Compound, Space group, Case, Method, Remark, Lowest Γ-point phonon frequency excluding acoustic modes (imaginary reported as negative) [cm-1]
ordered Cd0.5Mg0.5Te, P3m1, "+1.6% biaxial strain in the (0001) plane, other dimensions held", PBEsol, -, 32.41
VSe2, -, nanosheet, MACE-MPA-0 (machine-learned potential), -, 117.2
Y4Te2Se, R-3m, -, PET-MAD-S 1.6 (machine-learned potential), -, 61.67
Sn5OSe4, I4/mmm, -, SevenNet-l3i5 (machine-learned potential), -, -163.0
NaFeN, P6_3mc, +1% biaxial strain in the (10-10) plane, PBE, -, 49.64
ordered Sn0.25Ge0.75Se, Pm, -, LDA, -, 35.38
CsCuVN2, P-4m2, -, SevenNet-0 (machine-learned potential), -, -110.2
Al2AsSb, P4/mmm, at 4 GPa, LDA, -, -50.25
PbGeSi2O8, C2, -, SevenNet-l3i5+D3(BJ) (machine-learned potential), -, 66.23
RuZrTiN3, P3m1, -, PET-OMat-S (machine-learned potential), -, 73.31
Si, Ia-3, at 3 GPa, EDIP (force field), -, 87.91
ordered Hg0.5Mg0.5Se, P3m1, at 1 GPa, PBE, -, 32.29
SnGe7Si4, P3m1, -, PET-MAD-S 1.6 (machine-learned potential), -, 39.50
fluorite-type NiSi2, -, "-3% uniaxial strain along [001], other dimensions held", GFN1-xTB (tight binding), -, 186.3
gamma-MoC, -, -, r2SCAN, -, 514.6
Re2SeMoO12, P4mm, -, SevenNet-0 (machine-learned potential), -, -393.9
PbLi2Sn, Fm-3m, +1.5% shear strain between [110] and [001], MACE-MPA-0 (machine-learned potential), -, 51.14
SnGeS2Se2, Pm, -, LDA, -, 76.03
GeBi2Te4, -, nanosheet, PBEsol, -, 28.93
pyrite-type PtSb2, Pa-3, -, PBE, -, 71.68
ordered Si0.125Ge0.875, P3m1, "-4.5% uniaxial strain along [0001], other dimensions held", Tersoff (force field), -, 69.98
Ga2AlAs2Bi, I-4m2, -, PBE, -, 42.75
Pd3Fe, C2/m, -, MACE-MPA-0 (machine-learned potential), -, 94.08
In2AlN3, P-3m1, at 4 GPa, PBE, -, 113.4
2H-SiC, P63mc, +2% biaxial strain in the (11-20) plane, LDA, -, 263.4
Ga2GeSiO7, Cm, -, SevenNet-0+D3(BJ) (machine-learned potential), -, -32.05
Ge11C3, Cm, -, PET-OMAD-S (machine-learned potential), -, 66.27
C11b WSi2, -, "-3.6% biaxial strain in the (001) plane, other dimensions held", WC, "doubtful: differences from other cells or methods may come from unequal k-meshes, smearings or other settings", 304.1
B20 CoSi, P213, -, GFN1-xTB (tight binding), -, 165.4
TiMo3, Cmmm, -, PBEsol, -, 110.9
BiSb, R3m, -, PBE+D3(BJ), -, 87.88
Sc2Sb2S3Te3, Cm, -, PET-OMat-S (machine-learned potential), -, 41.37